Simulation summary

Task: estimate the RPBE//r2SCAN+rVV10 result for the reaction IMe → C5H7N2* + H* (by C-H scission; IMe = 1,3-dimethylimidazol-2-ylidene) on bare Ru(0001) (1.01 nm² cell) (remark: not checked against measurements).
Answer: reaction energy to the adsorbed products relative to the separated reactants (annealed surface) -1.45 eV

Q: What does RPBE//rev-vdW-DF2 give for SiCl3(a) → SiCl2(a) + Cl(a) on the Ir(111) facet (remark: not checked against measurements)?
A: The energy change of the surface reaction, each species adsorbed on its own is -0.23 eV.

Q: What does r2SCAN+rVV10 give for the reaction [Cl]* + Hf(NMe2)4 → NMe2* + [Cl]Hf(NMe2)3 (Hf(NMe2)4 = tetrakis(dimethylamido)hafnium) at a full inhibitor layer of chlorotrimethylsilane (bound by SiMe3Cl → SiC3H9* + Cl*; 2.0 per nm²) on W (110), bare (lateral cell area: 1.48 nm²) (remark: not checked against measurements)?
A: The energy change of reaction from isolated reactants to adsorbed products is -0.45 eV and the reaction energy from the separated reactants to the separated products is 0.44 eV.

Task: estimate the rev-vdW-DF2//r2SCAN+rVV10 result for the reaction O-[C3H9Si]* + MoOF4 → O-MoOF3* + [C3H9Si]F at a full inhibitor layer of (dimethylamino)trimethylsilane (bound by SiMe3(NMe2) + H* → SiC3H9* + C2H7N; 2.7 per nm²) on amorphous Al2O3 film surface with an areal OH density of 7.2/nm² (lateral cell area: 1.11 nm²) (remark: not checked against measurements; one patch of a glass that a learned potential made; the slab has a lower form).
Answer: energy change of reaction from isolated reactants to adsorbed products -1.11 eV and reaction energy from the separated reactants to the separated products -0.85 eV